Simulation summary

crystal & symmetry & method & remark & ΔH_mix relative to TiIrPt2 (P4/mmm) and TiIrRh2 (P4/mmm) [meV per atom] \\
\hline
Ti2Ir2Rh3Pt & Fmmm & WC & doubtful: it includes the strain energy of another functional's geometry & -19.41 \\
TiIrRhPt & Pmmm & BLYP & doubtful: it includes the strain energy of another functional's geometry & -30.32 \\